According to DD-PBE0 on HSE06 geometries, Al on Ti's site next to a vacancy of O in rutile TiO2 [P42/mnm] (charge +2, spin 1/2, about C1 symmetry, nucleus: Ti with 6 O at 1.80 to 2.20 Å, 2.2 Å from the atom with the most spin) has a ⁴⁷Ti isotropic hyperfine coupling constant of 2.13 MHz, an anisotropic HFCC b(⁴⁷Ti) in A∥ = A_iso + 2b of 0.15 MHz, a quadrupole coupling constant eQV_zz/h for titanium-47 of 19.4 MHz and a net spin within the atom's Voronoi cell of -0.013 electrons.

At the PBEsol on HSE06 geometries level, a complex of H in an interstitial position and a Sr monovacancy (Hᵢ–V_Sr) in antiferrodistortive strontium titanate (charge 0, spin 1/2, about C1 symmetry, nucleus: Ti with 6 O at 1.84 to 2.10 Å, 2.06 Å from the atom with the most spin) (remark: this charge is never the stable one; some of the distortion may be the host's own) shows a ⁴⁷Ti isotropic hyperfine coupling constant of 2.18 MHz, an anisotropic HFCC b(⁴⁷Ti) in A∥ = A_iso + 2b of -0.10 MHz, a quadrupole coupling constant eQV_zz/h for titanium-47 of -9.16 MHz and a net spin within the atom's Voronoi cell of -0.022 electrons.

At the r2SCAN on HSE06 geometries level, Ti in an interstitial position (Tiᵢ) in beta-silicon nitride (charge 0, spin 1, about Ci symmetry, nucleus: Ti with 6 N at 2.44 to 2.46 Å and 6 Si at 2.71 to 2.81 Å, part of the defect and with the most spin) (remark: transition-metal guests' couplings missed their lab check; this charge is never the stable one; much of the isotropic part may be the PAW potential's error; the orbital term is left out, and may be large; in a test radical the isotropic part was over 25% off the all-electron value) shows a ⁴⁷Ti isotropic hyperfine coupling constant of -35.4 MHz.

According to r2SCAN on HSE06 geometries, Ti on Hf's site in monoclinic HfO2 [P21/c] (charge -2, spin 1, about C1 symmetry, nucleus: Ti with 7 O at 2.14 to 2.34 Å, part of the defect and with the most spin) (remark: transition-metal guests' couplings missed their lab check; much of the isotropic part may be the PAW potential's error; the orbital term is left out, and may be large; in a test radical the isotropic part was over 25% off the all-electron value) has a ⁴⁷Ti isotropic hyperfine coupling constant of 20.3 MHz.

At the DFT-HSE06 level, a Ti dopant on a Si site (TiSi) in Si₂N₂O (disilicon dinitride oxide) [Cmc2₁] (charge -1, spin 1/2, about C1 symmetry, nucleus: Ti with 1 O at 1.84 Å and 3 N at 1.95 to 1.97 Å, part of the defect and with the most spin) (remark: transition-metal guests' couplings missed their lab check; much of the isotropic part may be the PAW potential's error; the orbital term is left out, and may be large) shows a ⁴⁷Ti isotropic hyperfine coupling constant of 35.5 MHz.